Q: What does r2SCAN meta-GGA give for Mg2Pt3CuSi4 (P-4m2, No. 115)?
A: The absorption of a small sphere in water (400 to 700 nm) is 30 μm²/μm³ and the absorption of a small sphere in water (700 to 1350 nm) is 3.9 μm²/μm³.

Task: estimate the r2SCAN meta-GGA result for Y8InSn5 (I-4, No. 82).
Answer: states at the Fermi level 0.54 per eV per atom

Task: estimate the HSE06 hybrid DFT result for CeZrN2Te (P21/m, No. 11).
Answer: calculated least direct gap 1.17 eV, calculated band gap with spin-orbit coupling 1.05 eV and calculated least direct gap with spin-orbit coupling 1.06 eV

Task: estimate the r2SCAN meta-GGA result for Mn2Pt5Ga (Pbam, No. 55).
Answer: log moment slope with log volume 0.35 and hydrostatic bulk modulus 205 GPa